[SevenNet-l3i5 (machine-learned potential)] TiRuO3 (No. 148) (remark: doubtful: it relaxed to a cell whose proportions differ from the given one's by over 8%): ΔHf = -1.88 eV atom⁻¹
[DFT-PBEsol] BaSrRuO4 (No. 107): density of states N(E) averaged over approximately EF ± 0.2 eV = 0.498 states/eV per atom, spin polarization near the Fermi level = 11.05 %
[GW (G0W0 from PBE)] CuPt-ordered Ga0.5Al0.5As (No. 160): calculated direct gap Eg,dir = 1.680 eV
[DFT (LDA)] CdI2-type FeBr2, uniaxially strained by +2% along [11-20], zero transverse strain: density of states N(E) averaged over approximately EF ± 0.2 eV = 1.096 states/eV per atom, average Fermi velocity = 0.993 10⁵ m/s, spin polarization near the Fermi level = -100 %, maximum spin magnetic moment on a single atom = 3.439 μ_B, energy relative to the unstrained structure = 2.296 meV/atom, uniaxial tensile stress (negative in compression) = 1.506 GPa [experimental value: unstrained FeBr2 (P-3m1): ordered moment 4.2 μB (for Fe, 4.2 K)]
[DFT-PBEsol] Na2GeO3 (No. 36): ΔHf = -1.85 eV atom⁻¹
[GFN1-xTB (tight binding)] 14H-SiC (P3m1), +1.5% biaxial strain in the (10-10) plane, other dimensions held: electron band mass = 0.65 m0 [experimental value: unstrained SiC (alpha, wurtzite, P63mc): electron mass 0.6 m_e (300 K)]
[DFT-PBEsol] fluorite-type SiO2 (Fm-3m) (remark: doubtful: it includes the strain energy of another functional's geometry): ΔHf = -1.77 eV atom⁻¹ [experimental value: SiO2 (phase not stated): formation enthalpy -910.9 kJ/mol (298 K)]
[DFT-PBE] WMoGe2Si2 (No. 38): density of states N(E) averaged over approximately EF ± 0.4 eV = 0.195 states/eV per atom
[DFT (r2SCAN)] HgP2 (P21/c) (remark: doubtful: the gap is so narrow that the bands may be inverted): hole conductivity effective mass (directional harmonic mean) = 0.197 m0
[PET-OMat-S (machine-learned potential)] Hf6WGa2 (P-62m): stiffness matrix element C44 = 69.07 GPa, polycrystalline Poisson's ratio ν (Hill average) = 0.350, aggregate compressional wave velocity VP = 3.608 km s⁻¹, speed of sound (shear waves, polycrystal) = 1.732 km s⁻¹, θD from the mean sound velocity = 212.1 K
[DFT-PBEsol] ZrGe3Si2N8 (No. 5), biaxially strained by -1.5% in the (001) plane: energy relative to the unstrained structure = 5.849 meV/atom, average in-plane stress (tensile positive) = -5.595 GPa
[DFT (r2SCAN)] ordered Mg0.2Zn0.8O (No. 119), -0.75% strain applied along the [001] axis: a-axis lattice constant = 3.238 Å, unit-cell parameter c = 22.57 Å, density ρ = 5.133 g/cm³, average nearest-neighbor distance ⟨dNN⟩ = 1.971 Å, distance from oxygen to the closest atom in its first coordination shell = 1.959 Å, largest O–ligand distance in the first coordination shell = 1.979 Å
[DFT-PBEsol] MoSb2 (Pnnm), -1.6% biaxial strain in the (001) plane: a-axis lattice constant = 6.191 Å, unit-cell parameter b = 6.757 Å, unit-cell parameter c = 3.212 Å, density ρ = 8.392 g/cm³, average nearest-neighbor distance ⟨dNN⟩ = 2.672 Å, distance from antimony to the closest atom in its first coordination shell = 2.672 Å
[DFT-PBEsol] ordered VGe0.5Sn0.5 (No. 156): density of states N(E) averaged over approximately EF ± 0.2 eV = 1.145 states/eV per atom, average Fermi velocity = 2.998 10⁵ m/s
[TPSS] Sr2ZrSnO6 (No. 127): calculated energy gap = 2.83 eV
[SCAN] ZrMo3N4 (P2/m): density of states N(E) averaged over approximately EF ± 0.2 eV = 0.447 states/eV per atom
[DFT (LDA)] VPtSe2Te2 (No. 10): net spin moment = 0.21 Bohr magnetons per atom
[SevenNet-l3i5 (machine-learned potential)] YNbCoAu (No. 38), uniaxially strained by +1.5% along [001], zero transverse strain: energy relative to the unstrained structure = 1.592 meV/atom, uniaxial tensile stress (negative in compression) = 1.766 GPa
[PBE+D3(BJ)] MgSnO2 (No. 6): incompressibility = 39 GPa
[rev-vdW-DF2] ordered Sn0.25Ge0.75Se (No. 6): atomic volume = 24.4 Å³ per atom
[MS2] LiAg2As (No. 225): density of states N(E) averaged over approximately EF ± 0.2 eV = 0.134 states/eV per atom
[SevenNet-0 (machine-learned potential)] Nb4As3P (Cm): atomic volume = 17.6 Å³ per atom
[DFT-PBE] ordered Hf0.5Zr0.5N (No. 123): density of states N(E) averaged over approximately EF ± 0.2 eV = 0.320 states/eV per atom, average Fermi velocity = 9.806 10⁵ m/s, G_Hill = 153.4 GPa, Hill-averaged Young's modulus = 384.6 GPa, stiffness matrix element C11 = 456.5 GPa, stiffness matrix element C12 = 206.5 GPa
[DFT (LDA)] SnO2 (No. 186), +4.5% (0001) biaxial strain, out-of-plane dimension fixed: energy relative to the unstrained structure = 61.45 meV/atom, average in-plane stress (tensile positive) = 16.09 GPa